crystal, symmetry, system, functional, remark, result
AgCu3Al2, P3m1, -, PBEsol, -, density of states within about 0.4 eV of the Fermi level 0.299 states/eV per atom
Au4In3Sb2Sn3, "Cm, monoclinic", "neutral tin-on-indium antisite defect (Sn_In) (site 3 of 3), 36-atom simulation cell, with respect to the elemental phases", PBEsol, -, defect formation energy 0.2 eV
C2HfN4Ti5, "Pmm2, orthorhombic", "substitutional zirconium on the titanium site (Zr_Ti) (site 5 of 5), on 1 of 20 sublattice sites", r2SCAN+rVV10, -, density of states within about 0.4 eV of the Fermi level 0.338 states/eV per atom
Al2Cu, P21/m, "(010) surface, 8.4 Å film", r2SCAN+D4, -, work function 4.3 eV
Ga2Ir2La, "I4/mmm, tetragonal", "neutral lanthanum-on-gallium antisite defect (La_Ga), 25-atom simulation cell, with respect to the elemental phases", PBEsol, -, defect formation energy 2.1 eV
Y2TaBiO8, I-4m2, -, TASK, doubtful, mean electron mass 0.99 m_e
SrSnF6, R-3m, -, PBEsol, -, volume 14 Å³/atom
Li3AlGa2O6, C2/m, "Ni substituting for Li (site 2 of 2), 1 in 12", HSE12s, -, theoretical gap between filled and empty levels 2.479 eV; net spin moment of the cell 1 μB; largest spin moment on one atom 0.954 μB
Pb4S2Se3Sn, "R-3m, rhombohedral", "(11-20) surface, 6.4 Å thick film", r2SCAN, -, mean distance to the nearest neighbour 2.742 Å; distance between the film's outermost nuclei 4.323 Å; shortest distance between two atoms 2.551 Å
SrTl3, -, "thin film exposing the (111) face, thickness ~8 Å, Ba replacing the outermost Sr atoms", HSEsol, "doubtful: the k-mesh, or the interpolation on it, may be too coarse", density of states within about 0.2 eV of the Fermi level 0.547 states/eV per atom
CdZn3S2Se2, Cm, "(010) surface, 5.9 Å film", r2SCAN, -, electron affinity 3.6 eV
AlCo2Hf2InIr2, "P-4m2, tetragonal", "substitutional nickel on the cobalt site (Ni_Co), on 1 of 8 sublattice sites", PET-OMat-S (machine-learned potential), -, substitution energy -0.1 eV
Mo4NiTa5, "P4/mmm, tetragonal", "(110) surface, 9.0 Å thick film", SevenNet-0 (machine-learned potential), -, surface energy 2.4 J/m2
Al2Ni2Zn, "P-3m1, trigonal", "(0001) surface, 14.6 Å thick film", LDA, -, work function 4.3 eV
Ge2Ru2Sc, "I4/mmm, tetragonal", "neutral germanium self-interstitial (Ge_i), 25-atom simulation cell", r2SCAN, -, largest shift of a host atom 0.569 Å
CoMoTaTi, "F-43m, cubic", "(110) surface, 8.7 Å thick film", r2SCAN, -, density of states within about 0.2 eV of the Fermi level 0.775 states/eV per atom
C2Mo3N2Nb, "P-6m2, hexagonal", "neutral nitrogen vacancy (V_N), 32-atom simulation cell, with respect to the elemental phases", PBEsol, -, defect formation energy 3.3 eV
AsNi2O8P, "Imm2, orthorhombic", -, TPSS, -, net moment 0.2 μB/atom
Au4CuGa2, Pbam, "(110) surface, 10.9 Å film", SevenNet-l3i5 (machine-learned potential), -, surface energy 0.6 J/m2
Co5Fe, "R32, rhombohedral", -, PBEsol+DMFT, -, largest lasting moment of a d shell in the paramagnet 1.599 μB; largest instantaneous moment of a d shell 2.311 μB
ScHfPt4In2, P-6m2, "Ti substituting for Hf, 1 in 4", r2SCAN, -, lattice constant a 4.467 Å; lattice constant c 8.557 Å; mean distance from the doped site to its 8 nearest neighbours 2.892 Å; change in volume per atom -0.576 %
Al12Nb2TiW, "Cmm2, orthorhombic", "neutral hydrogen interstitial defect (H_i), 48-atom simulation cell", LAK, -, density of states within about 0.4 eV of the Fermi level 0.178 states/eV per atom
TaIrAl, P-62m, "Mn substituting for Ir (next to 6 Al, 2 Ir and 3 Ta), 1 in 9", v2-sregTM, -, density of states within about 0.4 eV of the Fermi level 0.400 states/eV per atom
Sr2AgGa, Amm2, "(010) surface, 6.8 Å film", HSE06, -, density of states within about 0.2 eV of the Fermi level 0.630 states/eV per atom